We ran r²SCAN on Pd8AuSb2 (C2/m, #12) and found that its D(EF) is 0.48 per eV per atom.

When Mg2NbPt3 (P4/mmm, #123) is calculated with r²SCAN, the Nb 4d projected DOS at the Fermi level (states/eV per Nb atom) is 1.02 and the Pt 5d projected DOS at the Fermi level (states/eV per Pt atom) is 0.22.

When Sc3Pt2AuIn3 (P-62m, #189) is calculated with r²SCAN, the energy width ΔE of the hyperbolic window is 0.20 eV and the mean ε2 over 800–2500 nm (interband only, no Drude term) is 20.

We ran r²SCAN + SOC on C15H10BrNO2 (Cc, #9) and found that its hole-band spin splitting is 1 meV and its CB spin splitting is 0.00 meV.